{"formula": "glassy 53.3HfO2·18.3Nb2O5·28.4ZrO2", "xc": "DFT-r2SCAN", "remark": "a learned potential made the glass", "low-frequency dielectric constant": 23.1}
{"formula": "glassy 36.2In2O3·46.2ZnO·17.7Ga2O3", "xc": "DFT-r2SCAN", "remark": "a learned potential made the glass", "low-frequency dielectric constant": 13.2}
{"formula": "amorphous Si67B33 oxynitride with 18% N", "xc": "DFT-r2SCAN", "remark": "a learned potential made the glass", "low-frequency dielectric constant": 4.25}
{"formula": "amorphous Al50Mg50 oxide", "xc": "DFT-r2SCAN", "remark": "a learned potential made the glass", "low-frequency dielectric constant": 8.99}
{"formula": "glassy Ge24P14Te33Se29", "xc": "DFT-r2SCAN", "remark": "a learned potential made the glass", "low-frequency dielectric constant": 15.3}
{"formula": "glassy Si74O9H17 (2.054 g/cm3)", "xc": "DFT-r2SCAN", "remark": "a learned potential made the glass", "low-frequency dielectric constant": 10.9}
{"formula": "amorphous Al66Hf25Mg9 oxide", "xc": "DFT-r2SCAN", "remark": "a learned potential made the glass", "low-frequency dielectric constant": 11.5}
{"formula": "glassy B0.67Al0.33O0.879N0.414", "xc": "DFT-r2SCAN", "remark": "a learned potential made the glass", "low-frequency dielectric constant": 5.74}
{"formula": "amorphous Hf77La15Zr8 oxide", "xc": "DFT-r2SCAN", "remark": "a learned potential made the glass", "low-frequency dielectric constant": 19.4}
{"formula": "glassy Si34Se66", "xc": "DFT-r2SCAN", "remark": "a learned potential made the glass", "low-frequency dielectric constant": 5.74}
{"formula": "glassy Hf0.73Al0.27O0.932N0.622", "xc": "DFT-r2SCAN", "remark": "a learned potential made the glass", "low-frequency dielectric constant": 20.2}
{"formula": "glassy 44.4CaO·44.4SiO2·11.1Al2O3", "xc": "DFT-r2SCAN", "remark": "a learned potential made the glass", "low-frequency dielectric constant": 8.51}
{"formula": "glassy 28.1Ga2O3·28.1In2O3·43.8ZnO", "xc": "DFT-r2SCAN", "remark": "a learned potential made the glass", "low-frequency dielectric constant": 14.5}
{"formula": "glassy 32.6Al2O3·55.1HfO2·12.3La2O3", "xc": "DFT-r2SCAN", "remark": "a learned potential made the glass", "low-frequency dielectric constant": 14.8}
{"formula": "glassy 90Ta2O5·10Al2O3", "xc": "DFT-r2SCAN", "remark": "a learned potential made the glass", "low-frequency dielectric constant": 17.4}
{"formula": "amorphous Zn60Al40 oxide", "xc": "DFT-r2SCAN", "remark": "a learned potential made the glass", "low-frequency dielectric constant": 10.6}
{"formula": "glassy Hf0.59La0.41O0.806N0.659", "xc": "DFT-r2SCAN", "remark": "a learned potential made the glass", "low-frequency dielectric constant": 24.0}
{"formula": "glassy 80SiO2·20GeO2", "xc": "DFT-r2SCAN", "remark": "a learned potential made the glass", "low-frequency dielectric constant": 4.11}
{"formula": "glassy Si66N34 (2.657 g/cm3)", "xc": "DFT-r2SCAN", "remark": "a learned potential made the glass", "low-frequency dielectric constant": 13.5}
{"formula": "glassy 63.9TiO2·31.4GeO2·4.7Ta2O5", "xc": "DFT-r2SCAN", "remark": "a learned potential made the glass", "low-frequency dielectric constant": 18.5}
{"formula": "glassy (Ga2O3)0.93(In2O3)0.07", "xc": "DFT-r2SCAN", "remark": "a learned potential made the glass", "low-frequency dielectric constant": 11.4}
{"formula": "glassy 47.1Al2O3·39.7SrO·13.2SiO2", "xc": "DFT-r2SCAN", "remark": "a learned potential made the glass", "low-frequency dielectric constant": 8.88}
{"formula": "glassy 64.4SiO2·13Al2O3·22.6GeO2", "xc": "DFT-r2SCAN", "remark": "a learned potential made the glass", "low-frequency dielectric constant": 4.98}
{"formula": "amorphous In82Hf18 oxide", "xc": "DFT-r2SCAN", "remark": "a learned potential made the glass", "low-frequency dielectric constant": 17.0}